PBE run on Li₂ScAg₂ (C2/m, No. 12), (110) face, 3.5 Å film (remark: doubtful: it includes the strain energy of another functional's geometry) finished: surface energy per unit area = 0.89 J/m^2
WC run on hafnium titanate (HfTiO₄) (C2/m, No. 12), (100) face, 10.1 Å film (remark: doubtful: it includes the strain energy of another functional's geometry) finished: surface energy per unit area = 1.12 J/m^2